First-principles data

| compound | space group | system | theory | remark | result |
|---|---|---|---|---|---|
| non-crystalline Ga-Zn oxide of metal composition Ga:Zn = 2:1 | - | O atom (bonded to 2 Ga and 1 Zn; 2.73 Å from the defect) at interstitial H (charge -1; as H on metal; nearest metals Ga at 1.6 Å, Ga at 2.7 Å, Zn at 2.8 Å, Zn at 3.0 Å and Ga at 3.0 Å) | r2SCAN | not checked against measurements; a learned potential made the glass; usually not the lowest form at this charge; includes a lasting rearrangement of the glass; without the cell's charged background, about 0.2 eV higher per unit of positive charge; with the core hole its sign may differ | initial-state contribution to the O 1s binding energy shift from the average over O atoms in the defect-free film 0.26 eV; initial-state ΔBE(O 1s) vs. the same atom without the defect -0.04 eV |
| 2H-MoS2 | P63/mmc, #194 | complex formed by S-site P and S-site Cl, 2H polytype, at the measured lattice, charge 0, atom: Mo with 4 S at 2.39 to 2.40 Å, 1 P at 2.43 Å and 1 Cl at 2.46 Å, 2.4 Å from the defect | r2SCAN ΔSCF | such values missed their lab check, which had only other elements | Mo 3d core-level shift (CLS) referenced to the ideal bulk crystal -0.09 eV; initial-state contribution to the Mo 3d core-level shift relative to the perfect crystal -0.07 eV; core-hole screening component of the molybdenum 3d XPS chemical shift vs. the defect-free crystal -0.02 eV |
| amorphous ZrSiO4 network | - | reaction Si-O + H2 → Si-H + H-O of one molecule with one Si-O bond, one site chosen for a low-lying TS, bond length 1.61 Å, attacked Si neighbors: 4 O, leaving O neighbors: 1 Si + 1 Zr, Si–O–Zr angle: 126° | r2SCAN on r2SCAN+rVV10 geometries | the same calculation in r2SCAN+rVV10 missed its lab check on reaction energies; a learned potential made the glass; the search is unsure in glasses with a metal; the attacked bond doesn't fully break | reaction energy relative to the gas-phase molecule and the pristine glass (negative = exothermic) 1.02 eV |
| F/NH-terminated β-Si3N4(0001) (6.0 F/nm², 6.0 NH/nm²) | - | etch step (*N)SiF3 + COF2(g) → *N(COF) + SiF4(g) (COF2 breaking the last Si-N back bond; once the site has reacted with 2 HF), A_cell = 1.50 nm² | r2SCAN+rVV10 | not checked against measurements; a better way to the gas may need less | E_des of the gaseous product 0.37 eV |
| amorphous mixed oxide of indium, gallium and zinc in the atomic proportions 5:1:6 | - | O atom (bonded to 1 In, 1 Ga and 2 Zn; 2.58 Å from the defect) at interstitial H (charge -1; as H on metal; nearest metals In at 1.9 Å, In at 2.1 Å, Zn at 2.7 Å, Zn at 2.9 Å and In at 3.1 Å) | HSE06 on r2SCAN geometries | such values missed their lab check; a learned potential made the glass; usually not the lowest form at this charge | C_Q(¹⁷O) -4.03 MHz |
| single H atom inserted into amorphous Ru37Ta37N26 | - | in one cell, at the highest saddle of the easiest endless path, with nearby atoms Ru 1.67, Ta 1.78, Ta 1.81 Å away | r2SCAN | a learned potential made the glass | imaginary local-mode frequency of H with the host fixed, lowest of three 602 cm-1; H local vibrational mode (LVM) frequency (middle of three, fixed host) 1741 cm-1; highest of the three H vibrational frequencies with host atoms fixed 2036 cm-1 |
| α-cristobalite SiO2(101) surface with 4.9 single silanol groups per nm² | - | band of the C-C stretch of CH bonded to two C and Hf (the lower in wavenumber of 2 such; 2 modes per cell) at the reacting site before the step O-Hf(C5H5)2Cl* + H2O → O-Hf(C5H5)2(OH)* + HCl (earlier: HfCp2Cl2 binds at O-H and loses Cl as HCl), 1.6 nm² per periodic cell | r2SCAN+rVV10 | - | average length of the stretching bonds 1.415 angstrom; axial component of the bond's Cartesian interatomic force constant 29.3 eV/Å² |
| W | Im-3m | randomly placed S atoms on W sites, 12.0 per 100 lattice sites | PBEsol | not fully relaxed | smallest nearest-neighbour separation between sulfur atoms 2.75 angstrom; minimum S–W nearest-neighbor distance 2.30 angstrom; smallest nearest-neighbour separation between tungsten atoms 2.54 angstrom |
| CH3C(CH3)NH adsorbed on the Hf/N termination of HfN(100) | - | - | r2SCAN+rVV10//rev-vdW-DF2 | the same calculation in rev-vdW-DF2 missed its lab check | adsorption energy, with more negative values meaning stronger binding -2.24 eV; reaction energy to form it from the gases CH4, NH3 and H2 1.28 eV |
| cubic Pt | Fm-3m, #225 | surface step with line direction [010] on the (100) plane, no reconstruction, monolayer-high | PBEsol | not checked against measurements; fitted to a few narrow terraces | inverse-square step repulsion constant A (A/w² contribution to the step energy per length at separation w) 488 meV Å |
| amorphous InGaZnO4 with one added Au atom | - | in charge state +2, EF = (E_VBM + E_CBM)/2, averaged over the most favourable site per cell | r2SCAN | not checked against measurements; a learned potential made the glass; charge or spin leaves the guest in some cells | solution energy referenced to bulk Au 1.22 eV; E_sol (ref. free Au atom) -2.20 eV |
| 3C-SiC | F-43m | Ni on Si's site, 3C polytype, charge +1, spin 1/2, about C3v symmetry, nucleus: C with 3 Si at 1.89 to 1.91 Å and 1 Ni at 1.93 Å, 1.93 Å from the atom with the most spin, mean of 3 alike | r2SCAN on HSE06 geometries | in a test radical the isotropic part was over 25% off the all-electron value | isotropic ¹³C hyperfine coupling constant 6.38 MHz; dipolar ¹³C hyperfine coupling constant T (A∥ = a_iso + 2T) -3.80 MHz |
| Cl_i defect in amorphous In-Ga-Zn oxide, cation ratio In:Ga:Zn = 5:1:3 | - | averaged across sites | DD-PBE0 + transition-state theory with r2SCAN prefactors | a learned potential made the glass; not checked against measurements; a lower hop is often missed; one hop doesn't show how mobile it is | decimal logarithm of the per-second rate for Cl hopping to another site over the lowest barrier, charge -1, at 100 °C -8.2; decimal logarithm of the per-second rate for Cl hopping to another site over the lowest barrier, charge -1, at 250 °C -2.0; decimal logarithm of the per-second rate for Cl hopping to another site over the lowest barrier, charge -1, at 400 °C 1.5 |
| perovskite BaZrO3 with 2 substitutional Y_Ba and 1 V_Ba in 8 formula units | - | energetically lowest arrangement found, zero-stress geometry, Pmm2, pseudocubic a ≤ b ≤ c (a shortest, c longest) | LDA | the same calculation in PBEsol on the r2SCAN+rVV10 structure missed its lab check | ε∞,aa 4.77; b-axis optical permittivity 4.87; ε∞ along c 4.86 |
| V on W's site in amorphous Ta40W35Si25 | - | mean over sites | PBEsol on r2SCAN geometries | not checked against measurements; a learned potential made the glass; only 2 sites gave a value; sites were chosen for an easy hop of the host's atom | impurity–vacancy binding energy with a neighboring V_W (positive values mean attraction) 0.05 eV |
| monoclinic HfO2 | P21/c, #14 | complex formed by the N interstitial and Hf-site Ta, charge -3, spin 1/2, about C1 symmetry, nucleus: Hf with 7 O at 2.06 to 2.20 Å, 3.38 Å from the atom with the most spin | r2SCAN on HSE06 geometries | hardly checked against measurements for such a metal; the isotropic part lacks core polarization | ¹⁷⁷Hf Fermi contact hyperfine interaction 8.39 MHz; dipolar ¹⁷⁷Hf hyperfine coupling constant T (A∥ = a_iso + 2T) 0.50 MHz |
| HfO2 + 9.38 at.% Al + 9.38 at.% V (cation basis), orthorhombic Pbca, antipolar | - | fully relaxed, single Hf26Al3V3O64 SQS | PBEsol | not checked against measurements | calculated band-gap energy (counting any defect levels) 1.78 eV |
| [Ti(C3H2O4)2(OH)2]²⁻(aq) | - | octahedral, singlet, ligand bound by 4 carboxyl O; ligand, in any protonation state: malonate | ωB97M-V/SMD//B3LYP-D4 with no outer waters | - | Ti partial atomic charge (IAO) 1.46 e; mean intrinsic atomic orbital charge per malonate ligand -1.36 e; average OH ligand charge (IAO) -0.37 e; most positive IAO partial charge among the hydrogen atoms 0.407 e |
| non-crystalline In-Zn oxide of metal composition In:Zn = 2:1 | - | O atom (bonded to 1 In and 3 Zn; 3.48 Å from the defect) at an O vacancy (charge 0; the missing O was bonded to 1 In and 2 Zn; nearest metals Zn at 1.7 Å, In at 1.8 Å, Zn at 2.4 Å, In at 3.5 Å and In at 3.5 Å) | r2SCAN | such values missed their lab check; a learned potential made the glass; includes a lasting rearrangement of the glass | C_Q(¹⁷O) -3.56 MHz; quadrupolar asymmetry parameter ηQ 0.48 |
| reaction Mo(N(CH3)2)4* + H* → Mo(N(CH3)2)3* + HN(CH3)2* on Si-terminated tetragonal MoSi2(112) precovered with 4.8 H per nm² | - | slab cell with a surface area of 1.65 nm² | r2SCAN+rVV10//rev-vdW-DF2 | the same calculation in rev-vdW-DF2 missed its lab check on clean surfaces' barriers; the barrier may be too low, as DFT didn't follow the whole path; DFT didn't follow the whole path | barrier height from the separately adsorbed reactants 1.48 eV |
| the aqueous cleavage of the Ti-N bond of TiF3-NHTi(OH)3 (a cluster model of the oxidised surface of a nitride of Ti) by H3PO4 | - | 3 further explicit waters, etchant at 1 mol/L, a path on which the metal first binds the new group | B3LYP-D4/C-PCM | this method missed its lab check; rough, as its top isn't a saddle; the metal has fewer neighbors than in many solids, so may react far more easily than its film; the metal may hold too few waters; ωB97M-V's barriers on metals are below measured ones; forms with a further bridge, which can be much lower, were left out | rise in G at 25 °C evaluated between the same two points as the ωB97M-V barrier 42.7 kJ mol⁻¹ |
| p(2×2)-reconstructed Ge(100) slab (initially adsorbate-free, tilted dimers) with Cl added at a surface density of 1.6 nm⁻² | - | recoil ejection of Cl from the surface, outermost Cl atom with 1 Cl-Ge bond to the surface, recoil along the outward surface normal, 1.28 nm² cell, 0 K | RPBE on r2SCAN geometries | the same calculation in r2SCAN missed its lab check on differences between elements' cohesive energies | ΔE for removal of neutral Cl to infinity (all atoms frozen) 3.38 eV |
| non-crystalline Ga-Zn oxide of metal composition Ga:Zn = 5:1 | - | Ga atom (bonded to 5 O; 2.90 Å from the defect) at interstitial H (charge -1; as a hydroxyl; nearest metals Ga at 2.4 Å, Ga at 2.5 Å, Zn at 2.8 Å, Ga at 2.9 Å and Ga at 3.0 Å) | HSE06 on r2SCAN geometries | such values missed their lab check; a learned potential made the glass; metals trap two of the electrons; includes a lasting rearrangement of the glass | nuclear quadrupole coupling constant C_Q of ⁷¹Ga 23.6 MHz |
| monoclinic BiSbTe3 | P2/m, #10 | Sb-site Ru, ordered alloy, chemical potentials referenced to the elemental phases | HSE06 | an unsure finite-size correction; a hybrid suits this metal reservoir poorly; not checked against measurements | formation energy with the Fermi level at midgap 0.13 eV; ground-state defect charge for EF − EV = Eg/2 -1 e; ΔEf(q = 0) with the Fermi energy at the VBM 0.38 eV; ΔEf(q = -1) with the Fermi energy at the VBM 0.45 eV |